At the r2SCAN level, Li₄MgNiSn₂ (Pmm2, No. 25) shows a net spin moment of 0.0 μB/atom. According to PBE, Cs₂Ni(CO₃)₂ (C2/m, No. 12) has a net spin moment of 0.0 μB/atom.